Simulation summary

DFT-HSE06 gives the (001) face of monoclinic TaTiO$_4$ (P2$_1$/c, no. 14) (10.1 Å thick film) an E$_{vac}$ − E$_{VBM}$ of 5.41 eV.